HSE06-D3(BJ) on r²SCAN+rVV10 geometries gives a 5-layer stack of InSe in AbbA BccB CaaC BccB AbbA stacking (stacking notation starts at the bottom, capitals mark anions) (remark: not checked against measurements) a potential step (top vacuum minus bottom vacuum) of 0.0 mV and a vertical 2D polarization (up is positive) of 0.000 pC/m.
r²SCAN ΔSCF on r²SCAN+rVV10 geometries gives an F atom (in ClF2; bonded to Cl; F-Cl 1.71 Å) of reacted ClF3 (split into ClF2 (on O) and F (on Hf)) on surface-fluorinated monoclinic HfO$_2$(001) bearing 7.6 bridging fluorine atoms per square nanometer (adsorbed at a surface density of 0.95 × 10¹⁴ per cm²) (remark: its lab check passed, but had no case like this; one of several forms of this termination; the surface is metastable, as it has a lower form; other products may be lower) a F 1s binding energy (referenced to the vacuum level of the adsorbate-free surface, calibrated to one measured line) of 690.40 eV.
harmonic transition-state theory on rev-vdW-DF2 gives the reaction Ti(CH3)2Cp2* → Ti(cyclo[CCHCHCHCH])(CH3)2(Cp)* + H* on Si-terminated C54-TiSi2(111) precovered with 8.8 Si per nm² (1.82 nm² of surface per periodic cell) (remark: this method missed its lab check on clean surfaces' barriers; a pose with a barely broken bond is lower; an adsorbed state may be short-lived; the search may have missed a lower arrangement of the layer; may be too fast, as any rise to the separated fragments isn't counted) a log10(k$_f$/s⁻¹) at 200 °C of 3.9, a log10(k$_f$/s⁻¹) at 300 °C of 5.4 and a log10(k$_f$/s⁻¹) at 400 °C of 6.4.
r²SCAN+rVV10//rev-vdW-DF2 predicts that the reaction Ir(cyclo[CCHCHCHCH])* → Ir* + cyclo[CCHCHCHCH]* on Si-terminated IrSi(011) (axes b < a < c) precovered with 15.3 Si per nm² (1.57 nm² of surface per periodic cell) (remark: this method puts whole depositions too far uphill; an adsorbed state may be short-lived; the surface itself rearranges; the layer is metastable) has a ΔE$_r$ (each adsorbed species calculated separately) of -0.10 eV.
DD-r²SCAN predicts that V$_{\mathrm{N}}$-Ge$_{\mathrm{Ga}}$ in gallium mononitride (total magnetic moment 1 μB for q = +1 and 0 μB for q = 0) (remark: such barriers missed their lab check, and real ones can be far lower) has a classical electron trapping barrier from configuration-coordinate potential energy curves, defect charge +1 before capture of 0.04 eV, a Marcus activation energy for electron capture by the defect in charge state +1 of 0.04 eV, a hole capture barrier E$_b$ (classical, CCD, initial charge state q = 0) of 2.34 eV and an activation barrier for capture of a hole at charge 0, Marcus model of 1.90 eV.
PBEsol gives the band of the bend of OH bonded to two Al (the 3rd highest in wavenumber of 3 such; 4 modes per cell) at the reacting site after the step O-H* + (O)2HfCl2* → (O)3HfCl* + HCl (earlier: HfCl4 binds at O-H and loses Cl as HCl, then the grafted group loses Cl as HCl to another O-H) on hydroxylated α-Al$_2$O$_3$(0001) with a bridging OH density of 15.3 nm⁻² (cell covering 1.4 square nanometres) (remark: not checked against measurements; the product may have lower forms; less sure, as it couples to atoms that were held) an IR intensity per cell with the field normal to the surface of 52 km/mol.
r²SCAN+rVV10 predicts that a single Pt adatom on W(100) (remark: this method missed its lab check on barriers; the slab's magnetism may be an artefact) has an activation energy for adatom hopping in the second easiest direction of 0.888 eV and an exchange-mechanism migration barrier of the adatom at the surface of 1.379 eV.
r²SCAN gives Y$_{\mathrm{Ge}}$-Al$_{\mathrm{Ge}}$ in α-quartz germanium(IV) oxide in P3$_1$21 (in the q = 0 charge state) (remark: such values missed their lab check) an initial-state O 1s BE shift vs. pristine bulk (one atom, 4.0 Å from defect center) of 0.70 eV and an initial-state O 1s BE shift vs. pristine bulk (one atom, 4.5 Å from defect center) of 0.00 eV.
TASK on r²SCAN geometries predicts that GaP (F-43m) with Se on 3.12% of the P sites (7.7×10²⁰ cm⁻³) (periodic array of neutral dopants, at the undoped r2SCAN lattice, no spin-orbit coupling) (remark: not checked against measurements) has an E$_F$ − E$_C$ (rigid-band approximation, undoped host at the same electron concentration) of 0.220 eV and a density of states at E$_F$ with the host bands unperturbed and E$_F$ shifted to give the same electron concentration of 6.2e+21 per eV per cm³.
harmonic transition-state theory on RPBE//rev-vdW-DF2 gives Si$_2$H$_6$* → SiH$_3$SiH$_2$* + H* on Ru(10-15) precovered with 8.9 O/nm² (1.35 nm² of surface per periodic cell) (remark: it may split as it lands; the search may have missed a lower arrangement of the layer; the barrier may be too low, as DFT didn't follow the whole path) a log10(k$_f$/s⁻¹) at 200 °C of 13.0, a log10(k$_f$/s⁻¹) at 300 °C of 13.1 and a log10(k$_f$/s⁻¹) at 400 °C of 13.1.
r²SCAN+rVV10 gives the reaction Mg(C5H5)2(g) + H* → MgC5H5* + C5H6(g) (exchange with a surface group; the molecule's C atom bonds to the surface group's H atom, and the rest of the molecule stays on the surface) at a surface N atom on H/InN(000-1) (0.75 ML H coverage, 1.30 nm² surface cell) a ZPE correction to the adsorption energy of the unreacted adsorbed state of -0.01 eV and a ΔE$_{ZPE}$ of the overall reaction, from separated reactants to separated products of -0.05 eV.
r²SCAN predicts that tetragonal zirconium trialuminide(101) surface in I4/mmm (D023 structure, 15.6 Å slab, with a stepped cut in a cell of 8.00 × 9.06 Å at 77°, on one of the slab's two faces, for the Al atom 0.50 Å below the outermost atom) has a q$_{Bader}$ of -0.41 e and a shortest Al-Al interatomic distance of 2.554 Å.
harmonic transition-state theory on r²SCAN+rVV10//rev-vdW-DF2 gives the reaction MoH2(NH3)Cp2* → MoH2Cp2* + NH3* on Mo/N-terminated β-Mo2N(001) (remark: the same calculation in rev-vdW-DF2 missed its lab check on barriers; an adsorbate's ring lies on the surface, and has nearly left its metal; the program warned about an electronic state; the barrier may be far too high, as the path may not begin at the reactant's lowest pose) a log10(k$_{rev}$/s⁻¹) at 300 °C, per site at unit coverages of -4.4.
PBEsol predicts that the band of the Si-O stretch of O bonded to Hf and Si (one mode per cell) at the reacting site after the step O-H* + O-Hf(OMe)3* → (O)2Hf(OMe)2* + MeOH (earlier: Hf(OMe)4 monomer binds at O-H and loses OMe as MeOH) on amorphous SiO2 with 4.1 OH per nm² (1.5 nm² cell) (remark: such values missed their lab check in r2SCAN+rVV10; one small patch, and a learned potential made the glass; the product may have lower forms) has a ν̃_harm of 1009 cm^-1.
r²SCAN+rVV10 predicts that Re on Sn's site in free-standing monolayer 1T-SnS2 (remark: such values missed their lab check) has a (+2/+1) CTL above the VBM of -0.42 eV, a (+2/+1) CTL below the CBM of 2.37 eV, a vacuum-referenced (+2/+1) charge transition level of -7.53 eV, a (+1/0) CTL above the VBM of 0.20 eV, a (+1/0) CTL below the CBM of 1.75 eV and a vacuum-referenced (+1/0) charge transition level of -6.91 eV.
PBEsol on HSE06 geometries gives Sc$_{\mathrm{Al}}$-Li$_{\mathrm{Al}}$ in aluminium nitride (charge state 0, S = 1, approximately Cs symmetry) a N↑ − N↓ summed over all Al atoms of 0.04 electrons, a N↑ − N↓ summed over all Li atoms of 0.06 electrons, a N↑ − N↓ summed over all N atoms of 1.89 electrons and a N↑ − N↓ summed over all Sc atoms of 0.02 electrons.
HSE06 (partly with r²SCAN force constants) + T-matrix predicts that the point defect Co$_{\mathrm{Si}}$ in 4H-carborundum (4H, Si(h) site, charge state -2, 3 unpaired electrons) (remark: not checked against measurements; the defect's scattering is probably a little low; a charged defect's resonance can depend on the cell's size; leaves out scattering by the defect's spin or reorientation; from a small supercell, whose images affect the defect strongly) has a lowest resonance frequency in phonon scattering from the phase shifts, including broad resonances of 6.0 THz.
r²SCAN-D4/SMD//B3LYP-D4 predicts that the aqueous oxidation of the Si-Si bond of SiH(SiH3)2-SiH3 (a cluster model of silicon) by HO2⁻ (1 further explicit water, etchant at 1 mol/L, multistep oxidation) (remark: this method missed its lab check; with so few waters the barrier may be far off) has an activation free energy at 25 °C (largest rise from the reactants or any earlier minimum) of 27.9 kJ mol⁻¹ and a decadic logarithm of the Eyring–Polanyi rate per bond in s⁻¹ at 25 °C with etchant at 1 mol dm⁻³ of 7.9.
r²SCAN+rVV10 gives the band of the umbrella of CH3 bonded to Si (3 modes per cell) at the reacting site after the step SiMe3(NMe2) → SiMe3* + NMe2* on clean Rh(111) (cell covering 1.0 square nanometres) (remark: such values missed their lab check in r2SCAN+rVV10; the product may have lower forms) a harmonic wavenumber of the lowest mode in the band of 1230 cm^-1 and a ν̃_harm of the band's highest-wavenumber component of 1244 cm^-1.
r²SCAN ΔSCF predicts that an O atom (neighbours Ga at 1.87 Å (which has 4 O), Ga at 1.88 Å (4 O), Ga at 1.97 Å (4 O); 1.99 Å from the defect) at an O vacancy (charge +2; the missing O was bonded to 1 In and 2 Ga; nearest metals Ga at 2.1 Å, Ga at 2.3 Å, In at 2.4 Å, Ga at 3.1 Å and Ga at 3.2 Å) in amorphous oxide of In and Ga in the atomic ratio 1:5 (remark: not checked against measurements; a learned potential made the glass; includes a lasting rearrangement of the glass; without the cell's charged background, about 0.2 eV higher per unit of positive charge) has an O 1s chemical shift in binding energy, referenced to the average of all O sites in the defect-free film of 0.57 eV.
r²SCAN+rVV10 with HSE06 band edges predicts that C on S's site in Ge4SeS3 in P-1 (an ordered alloy, on the 2i site with 3 Ge neighbours at a mean 2.43 Å) (remark: such peaks were too low in GaN) has a peak emission energy E$_{em}$ for electron capture at charge -1 (if radiative) of 0.92 eV.
r²SCAN predicts that S-doped GaSb (F-43m, 2.7×10²⁰ cm⁻³, 1.56% of Sb sites substituted) (neutral dopants in a periodic supercell, lattice constants fixed at the undoped r2SCAN+rVV10 values, without SOC) (remark: not checked against measurements) has a number of delocalised electrons contributed per dopant of 1.
HSE06 on r²SCAN geometries gives a Ga atom (bonded to 4 O; 3.07 Å from the defect) at an O vacancy (charge +2; the missing O was bonded to 3 Ga; nearest metals Ga at 2.3 Å, Ga at 2.3 Å, Ga at 2.5 Å, Ga at 3.1 Å and Ga at 3.1 Å) in non-crystalline Ga$_2$O$_3$ (remark: such values missed their lab check; a learned potential made the glass) a quadrupole interaction constant C_Q of the ⁷¹Ga nucleus of -28.5 MHz.
HSE06 ΔSCF on r²SCAN+rVV10 geometries predicts that a C atom (in C2H5; bonded to 3 H and C) of reacted ZnEt2 (split into C2H5Zn (on N) and C2H5 (on Si)) on bare (10-10)-oriented β-Si$_3$N$_4$ surface (adsorbed at a surface density of 0.76 × 10¹⁴ per cm²) (remark: not checked against measurements; other products may be lower) has a C 1s XPS binding-energy shift relative to C bonded to 3 H and C in gaseous diethylzinc (DEZ) of 0.08 eV.
ωB97M-V/SMD//B3LYP-D4 predicts that the Si-N bond-breaking reaction in wet etching of silicon nitride by aqueous F⁻ (cluster model SiF$_3$-N(SiH$_3$)$_2$) (2 additional explicit water molecules, 1 M etchant, associative mechanism) (remark: this method missed its lab check) has a relative electronic energy of the product complex (separated reactants set to zero) of -132.4 kJ mol⁻¹.
RPBE on r²SCAN geometries gives bismuth in place of an titanium atom in amorphous TiB$_2$ (site average) (remark: not checked against measurements; a learned potential made the glass) a site-substitution energy against elemental bulk Bi and Ti of 5.86 eV.
r²SCAN-D4//ωB97X-D3(BJ) gives the product adduct in the gas-phase ligand-exchange reaction of In(C$_2$H$_5$)(CH$_3$)$_2$ with Zn(C$_2$H$_5$)$_2$ to give In(C$_2$H$_5$)$_2$(CH$_3$) and Zn(C$_2$H$_5$)(CH$_3$) (multiplicity: singlet) (remark: not checked against measurements) an enthalpy relative to the separated reactants at 298 K of -37.9 kJ mol⁻¹.
PBEsol on r²SCAN+rVV10 geometries predicts that perovskite CaTiO3 with 1 Zn for Ti and 2 Nb for Ti in 8 formula units (lowest arrangement found, stress-free, space group P1, pseudocubic axes a ≤ b ≤ c) (remark: not checked against measurements) has a mean Born dynamical charge of oxygen in the a direction of -2.92 e, a mean Born effective charge Z*$_{bb}$ of O of -2.93 e and a mean Z*$_{cc}$(O) of -2.89 e.
HISS gives a silicon vacancy close to the Si(111)/SiO$_2$ interface (8.0 Å into the Si from interface 1, at a site bonded to 4 Si) (remark: one site in one model; a metastable level in HSE06; a nearby site is lower; a lower state of another sort isn't counted; the same calculation in HSE06 missed its lab check) a 0/-1 trap level above the silicon valence band edge of 1.08 eV and a -1/-2 trap level above the silicon valence band edge of 1.15 eV.
HISS gives missing O atom with N added, near the boundary of amorphous HfO$_2$ on amorphous SiO$_2$ (model 2) (0.3 Å into the a-HfO$_2$ from interface 1) (remark: one site in one model; a metastable level in HSE06; a nearby site is lower; a lower state of another sort isn't counted; the same calculation in HSE06 missed its lab check) a thermodynamic transition level ε(+3/+2) relative to the valence band maximum of amorphous HfO$_2$ of 1.50 eV.
optB88-vdW//rev-vdW-DF2 predicts that the reaction CH2OH* → CHOH* + H* on Al/Cu-terminated θ-CuAl2(101) (remark: not checked against measurements) has a ΔE$_r$ (each adsorbed species calculated separately) of 0.58 eV.
G0W0@ωB97X-D3(BJ)//ωB97X-D3(BJ) gives gaseous GaBr3(NCMe) (name: (acetonitrile)tribromogallium) (remark: not checked against measurements) an E$_B$ of occupied level 14 (numbered from the HOMO, degenerate levels grouped) of 27.0 eV, an E$_B$ of occupied level 15 (numbered from the HOMO, degenerate levels grouped) of 27.1 eV and an E$_B$ of occupied level 16 (numbered from the HOMO, degenerate levels grouped) of 31.0 eV.